DFT results

methylated a-SiO<sub>2</sub> (SiOCH model) with 2.8 Si-CH<sub>3</sub> and 1.4 OH per nm², reaction PhPO3H2 → C6H6O3P* + H* (by O-H scission, opening one of the surface's Si-O bonds; PhPO3H2 = phenylphosphonic acid), surface cell area 1.45 nm², p = 10 Pa
functional: transition-state theory on r2SCAN+rVV10
remark: this method missed its lab check on sticking probabilities; a lower path may exist; one patch of a glass that a learned potential made; the product can fall back, so it assumes a further step that takes 1 s; the slab may have a lower form; with estimated vibrations
log10 of the site-normalised net rate (s⁻¹) at 150 °C, parallel reactions not considered: -9.7
log10 of the site-normalised net rate (s⁻¹) at 250 °C, parallel reactions not considered: -10.0
log10 of the site-normalised net rate (s⁻¹) at 350 °C, parallel reactions not considered: -10.8
log10 of the site-normalised net rate (s⁻¹) at 450 °C, parallel reactions not considered: -11.5

isolated He⁰–Cs⁰ atom pair, lowest electronic state obtained, classical binary collision, repulsive part of the potential only, energy in the centre-of-mass frame
functional: scalar-relativistic CCSD(T)
remark: not checked against measurements
σ<sub>m</sub> at 100 eV: 2.07 Å²
σ<sub>m</sub> at 300 eV: 1.01 Å²
σ<sub>m</sub> at 1000 eV: 0.393 Å²

Zn(N(CH3)2)(C2H5) adsorbed on W(110)
functional: RPBE//rev-vdW-DF2
remark: the same calculation in rev-vdW-DF2 missed its lab check on binding energies; some starts fell apart, so it may be short-lived
adsorption free energy in the harmonic approximation at 200 °C and 10 Pa: 0.00 eV
adsorption free energy in the harmonic approximation at 300 °C and 10 Pa: 0.28 eV
adsorption free energy in the harmonic approximation at 400 °C and 10 Pa: 0.56 eV

gaseous acetonitrile (MeCN), N atom (bonded to C), one molecule in free space
functional: HSE06 ΔSCF on r2SCAN+rVV10 geometries
nitrogen 1s ionisation energy referred to the vacuum level and calibrated against one measured line: 405.42 eV
N 1s core-level shift with respect to N bound to 3 H atoms in gaseous NH<sub>3</sub>: -0.10 eV

gaseous Ir(allyl)2⁺, cation of: bis(allyl)iridium
functional: ωB97M-V//ωB97X-D3(BJ)
ground-state 2S + 1 value: 1

dissociative electron attachment to gas-phase WH<sub>2</sub>Cl<sub>3</sub> yielding H⁻ and WHCl<sub>3</sub>
functional: CCSD(T)//ωB97X-D3(BJ)
remark: not checked against measurements; a structure keeps a stray imaginary mode
0 K thermochemical threshold energy: 1.48 eV

As in place of one Si atom 2.7 Å below the Si-terminated hexagonal MoSi2(10-11) surface
functional: rev-vdW-DF2
remark: this method missed its lab check on pure metals
ΔE for host + AsH<sub>3</sub>(g) → host with As in place of one Si + 3/2 H<sub>2</sub>(g) + Si(s): -0.08 eV
energy of the impurity at this site relative to the same kind of site 4.5 Å deep (negative means more stable here): -0.12 eV

a Si vacancy near the interface of Si4O5N2 on Si(001), 5.0 Å into the Si from interface 2, at a site bonded to 4 Si
functional: DFT-r2SCAN
remark: one site in one model; a nearby site is lower; a lower state of another sort isn't counted; the same calculation in HSE06 missed its lab check
effective correlation energy U for defect charge q = +1: -0.01 eV

amorphous indium gallium zinc oxide with an atomic ratio of In:Ga:Zn = 5:1:6, hydroxyl's O at interstitial H (charge +1)
functional: r2SCAN with half a core hole
remark: such values missed their lab check; a learned potential made the glass; some sites include a lasting rearrangement of the glass
shift in the centre of gravity of the O K-edge absorption with respect to the same atom in the absence of the defect, mean across 16 sites: 1.44 eV
defect-induced shift of the O K-edge XAS centroid for the same atom (lowest of 16 sites): 1.08 eV
first-moment (centroid) shift ΔE of the O K-edge absorption versus the same atom in the defect-free host, highest of 16 sites: 2.04 eV
O K-edge XAS centroid shift std. dev. (1σ, 16 sites): 0.28 eV
mean O K-edge XAS centroid shift for the 8 sites bonded to 2 In and 1 Zn, relative to the same atom in the defect-free structure: 1.43 eV
mean O K-edge XAS centroid shift for the 5 sites bonded to 1 In and 2 Zn, relative to the same atom in the defect-free structure: 1.41 eV

the gas-phase dissociation PCl2(OiPr)⁻ → PCl(OiPr)⁻ + Cl
functional: ωB97M-V//ωB97X-D3(BJ)
remark: not checked against measurements
fragmentation energy at 0 K: 3.30 eV

ZrSi2 [Cmcm], (010) top surface, current in that plane and perpendicular to [001], single crystal with fully diffuse surfaces
functional: r2SCAN + a Boltzmann size-effect model
remark: not checked against measurements; its bulk resistivity comes from a calculation that missed its lab check
thin-film resistivity at 295 K and 5 nm thickness: 24.0 uOhm cm
thin-film resistivity at 295 K and 10 nm thickness: 19.3 uOhm cm
thin-film resistivity at 295 K and 20 nm thickness: 16.8 uOhm cm

gaseous NS, name: nitrogen monosulfide
functional: r2SCAN-D4//ωB97X-D3(BJ)
remark: this method's mean absolute error is over its lab check's limit
adiabatic electron affinity (AEA): 1.45 eV

gaseous Mo(CO)5(N2), name: pentacarbonyl(dinitrogen)molybdenum
functional: ωB97M-V//ωB97X-D3(BJ)
C-centred 2p character of the orbital holding the additional electron in the fragmented anion: 46 %
Mo-centred 4d character of the orbital holding the additional electron in the fragmented anion: 21 %
O-centred 2p character of the orbital holding the additional electron in the fragmented anion: 18 %
Mo-centred 5s character of the orbital holding the additional electron in the fragmented anion: 5 %
portion of the attached electron's MO in the fragmented anion not spanned by the occupied free-atom shells: 6 %
√⟨r²⟩ for the orbital holding the added electron in the fragmented anion: 2.2 Å

cubic IrAl intermetallic [Pm-3m], [001](110) slip, normal strain of +3% across the plane (positive = tensile), σ<sub>⊥</sub> held at the resulting value and its work included
functional: PBEsol on r2SCAN geometries
remark: not checked against measurements
γ<sub>us</sub> (normal relaxation only): 1197 mJ/m²

gas-phase bond fission of RhBr<sub>4</sub> yielding RhBr<sub>3</sub> + Br
functional: B2GP-PLYP-D3(BJ)//ωB97X-D3(BJ)
remark: not checked against measurements; a ground state's spin is unsure
bond dissociation energy at 0 K: 1.79 eV

gaseous OsH⁻, anion of: osmium monohydride
functional: ωB97M-V//ωB97X-D3(BJ)
remark: a ground state's spin is unsure
ground-state 2S + 1 value: 3

the gas-phase protolysis SiH2Cl2 + (CH3)2NNH2 → SiHCl2NHN(CH3)2 + H2
functional: r2SCAN-D4//ωB97X-D3(BJ)
remark: the same calculation in ωB97M-V missed its lab check on activation energies
enthalpic barrier at 298 K from infinitely separated reactants along the singlet reaction path: 120.9 kJ/mol

the gas-phase reaction Ta(NtBu)(NMe2)3 + H2O → Ta(NtBu)(NMe2)2(OH) + HNMe2
functional: CCSD(T)//PBE0-D3(BJ)
remark: not checked against measurements
ΔH(298 K) of reaction: -43.0 kJ/mol

InGaZnO<sub>4</sub> (amorphous, low density, 5.53 g/cm³), In atom (bonded to 5 O; 3.62 Å from the defect) at interstitial H (charge +1; as a hydroxyl; nearest metals Zn at 2.4 Å, Zn at 2.4 Å, Zn at 2.4 Å, Ga at 2.4 Å and In at 2.7 Å)
functional: DFT-r2SCAN
remark: such values missed their lab check, which had only other elements; a learned potential made the glass
indium-115 quadrupolar coupling C_Q: 220 MHz
EFG asymmetry parameter η: 0.74

isolated Ne⁰–Cr⁰ atom pair, lowest state found, a positive value means Cr is the positive end of the dipole
functional: scalar-relativistic r2SCAN
electric dipole moment at an internuclear distance of 0.4 Å: 2.02 D
electric dipole moment at an internuclear distance of 0.45 Å: 1.97 D
electric dipole moment at an internuclear distance of 0.5 Å: 1.78 D
electric dipole moment at an internuclear distance of 0.6 Å: 0.95 D
electric dipole moment at an internuclear distance of 0.7 Å: -0.30 D
electric dipole moment at an internuclear distance of 0.8 Å: -1.64 D

Mo(110), with half a layer of O in threefold hollows (2×1), In atom (in CH3In; bonded to C, and to 3 Mo of the surface) of reacted InMe3 (split into CH3In (on Mo) and 2 × CH3 (on Mo)), coverage 0.89 per nm²
functional: r2SCAN ΔSCF on r2SCAN+rVV10 geometries
remark: not checked against measurements; other products may be lower
core-level In 3d5/2 binding-energy shift (relative to In bonded to 3 C in gaseous InMe3, after adding the adsorbate-free surface's work function): -0.81 eV
initial-state part of the In 3d5/2 shift (relative to In bonded to 3 C in gaseous InMe3, after adding the adsorbate-free surface's work function): 2.29 eV
final-state (screening) part of the In 3d5/2 shift (relative to In bonded to 3 C in gaseous InMe3, after adding the adsorbate-free surface's work function): -3.10 eV

Nb on Mo's site beside N on S's site in free-standing monolayer 2H-MoS2
functional: DFT-HSE06
remark: depends on the cell's size; such values missed their lab check
(+/0) thermodynamic transition level above the valence band edge: -0.21 eV
(+/0) thermodynamic transition level below the conduction band edge: 2.44 eV
(+1/0) transition level referenced to vacuum: -6.59 eV

RhCl(CO)<sub>2</sub> on Rh(111) with 11.9 preadsorbed H atoms per nm², A = 1.01 nm²
functional: rev-vdW-DF2
remark: this method missed its lab check on clean surfaces
adsorption energy E<sub>ads</sub> (negative = bound): -2.78 eV
change in adsorption energy relative to the clean surface (positive = weaker binding): 0.80 eV

gaseous CF2ClI⁻, doublet, anion of: chlorodifluoroiodomethane
functional: ωB97X-D3(BJ)
distance from the carbon centre to a ligand fluorine atom: 1.350 Å
d(C–Cl): 1.810 Å
d(C–I): 2.778 Å
bond angle ∠(Cl–C–F): 108 degrees
bond angle ∠(Cl–C–I): 117 degrees
F–C–F interatomic angle: 106 degrees

Si–O scission by HF(aq) + H<sub>3</sub>O⁺(aq) in borosilicate glass modeled as the Si(OH)<sub>3</sub>–OB(OH)<sub>2</sub> cluster, reactants plus 3 explicit H2O, preformed etchant complex conc. 1 M, associative mechanism, alt. to lowest path found
functional: r2SCAN-D4/SMD//B3LYP-D4
remark: this method missed its lab check
Gibbs free energy barrier at 25 °C (largest rise from the reactants or any preceding minimum): 54.0 kJ/mol

elementary step SiF<sub>2</sub>N(CH<sub>3</sub>)<sub>2</sub>* → N(CH<sub>3</sub>)<sub>2</sub>* + SiF<sub>2</sub>* on Si-terminated IrSi(011) (b < a < c setting)
functional: rev-vdW-DF2
d(N–Si) at the transition state for the bond being cleaved: 2.73 Å
ν<sub>imag</sub> of the transition state (magnitude, slab frozen): 101 cm^-1
total net Bader charge of the adsorbed species in the TS geometry: -0.09 e
zero-point energy correction to the forward activation energy: -0.06 eV

gaseous Ge(NH2)3, name: triamidogermanium
functional: B2GP-PLYP-D3(BJ)//ωB97X-D3(BJ)
remark: not checked against measurements
VIE: 7.19 eV
IP_ad: 6.01 eV
VEA: 0.78 eV
adiabatic electron affinity (AEA): 1.47 eV
anion vertical detachment energy: 2.02 eV

missing oxygen atom in amorphous Ga-Zn oxide with an Ga-to-Zn atomic ratio of 1:5, simulation cell of 150 atoms, sample ID 1
functional: DD-PBE0 + transition-state theory with r2SCAN prefactors
remark: a learned potential made the glass; not checked against measurements
log10 of the defect diffusion coefficient in cm²/s at 100 °C, with the Fermi level at the CBM and trapping at charge 0: -31.4
log10 of the defect diffusion coefficient in cm²/s at 200 °C, with the Fermi level at the CBM and trapping at charge 0: -25.0
log10 of the defect diffusion coefficient in cm²/s at 300 °C, with the Fermi level at the CBM and trapping at charge 0: -20.9
log10 of the defect diffusion coefficient in cm²/s at 400 °C, with the Fermi level at the CBM and trapping at charge 0: -18.0

MgAl<sub>2</sub>O<sub>4</sub> (amorphous), reaction Mg-O + H2O → Mg-OH + H-O of one molecule with one Mg-O bond, at one 2.14 Å bond picked for a low product, with the attacked Mg bonded to 5 O, and the leaving O to 2 Al and 2 Mg at angles of 106°, 116° and 130° to the bond
functional: rev-vdW-DF2 on r2SCAN+rVV10 geometries
remark: not checked against measurements; a learned potential made the glass; other bonds change too; the search is unsure in glasses with a metal; includes a lasting rearrangement of the glass
energy of the pre-reaction complex relative to the gas-phase molecule and the bare glass: -0.30 eV

Si–O bond cleavage in Si(OH)F<sub>2</sub>-OSiH<sub>3</sub> (SiO<sub>2</sub> cluster model) by two HF molecules in aqueous solution, associative reaction path, 1 M etchant as a preformed complex, 3 added explicit waters
functional: DLPNO-CCSD(T)/CBS//B3LYP-D4 plus ωB97M-V/SMD solvation
remark: this method missed its lab check
Gibbs free energy of association of the separated reactants into the reactant complex at 25 °C: 40.5 kJ/mol
ΔG<sub>TS1</sub> relative to the sum of the isolated reactants (Si–F bond making, T = 25 °C): 47.0 kJ/mol
Gibbs free energy of the first intermediate (adduct) relative to the separated reactants at 25 °C: 24.0 kJ/mol
TS2 free energy vs. free reactants (2 H transfers, 25 °C): 39.3 kJ/mol
free energy of intermediate 2 (an adduct) with respect to the isolated reactants at 25 °C: 33.9 kJ/mol
Gibbs energy of the fourth transition state relative to the separated reactants (Si-F forms and H transfer, 25 °C): 33.6 kJ/mol

cubic Y<sub>2</sub>O<sub>3</sub> [Ia-3], W<sub>Y</sub>, lattice site of multiplicity 8 and Wyckoff letter a, bonded to 6 O, bond lengths averaging 2.28 Å
functional: DFT-r2SCAN
W–O nearest-neighbour bond length for charge +3: 1.95 Å
displacement of W from the lattice site in charge state +3: 0.00 Å
W–O nearest-neighbour bond length for charge +1: 2.07 Å
displacement of W from the lattice site in charge state +1: 0.00 Å
W–O nearest-neighbour bond length for charge -1: 2.18 Å
displacement of W from the lattice site in charge state -1: 0.23 Å

the aqueous cleavage of the Si-O bond of Si(OH)3-OSiH3 (a cluster model of SiO2) by OH⁻, 1 further explicit water, etchant at 1 mol/L, associative path
functional: r2SCAN-D4/SMD//B3LYP-D4
remark: this method missed its lab check; the change with temperature is unreliable; with so few waters the separated reactants lie too high, so the etchant seems too reactive
decadic logarithm of the Eyring–Polanyi rate per bond in s⁻¹ at 80 °C with etchant at 1 mol dm⁻³: 5.4